Simulation summary

crystal	space group	method	remark	ΔE_mix vs. P1 Ag2Al2STe3 and P1 Au2Al2STe3 [meV/atom]
Al4AuAg3S2Te6	P1	HSE12	doubtful: it includes the strain energy of another functional's geometry	2.721